Simulation summary

[MACE-MPA-0 (machine-learned potential)] Mn6CN2 in P-31m, at 10 GPa: K_0 = 214 GPa